DFT results

yttrium scandate (YScO3) in C2/m, no. 12 by r²SCAN => magnetization M 0.00 μB per atom
Au2In2Mg3 in I4/mmm, no. 139 by PBE => magnetization M 0.00 μB per atom
CuHgO2 in I41/a by r²SCAN => magnetization M 0.00 μB per atom
Ag3Te2Tl in C2/m, no. 12 by PBE => magnetization M 0.00 μB per atom
potassium metagallate (KGaO2) in P41212, no. 92 by r²SCAN => magnetization M 0.00 μB per atom
CrO2Cl2 in Fmm2 by PBE => magnetization M 0.00 μB per atom
Hf2HgO6Sr in R32, no. 155 by r2SCAN+rVV10 => magnetization M 0.00 μB per atom
Mo2O4Sr in P21/m, no. 11 by r²SCAN => magnetization M 0.00 μB per atom
Th2Fe2Si2C in C2/m by r²SCAN => magnetization M 0.00 μB per atom
BrIZr in R-3m, no. 166 by r2SCAN+rVV10 => magnetization M 0.00 μB per atom
MnN2Ni in R-3m, no. 166 by r²SCAN => magnetization M 0.00 μB per atom
FeSiU in Pnma, no. 62 by PBE => magnetization M 0.35 μB per atom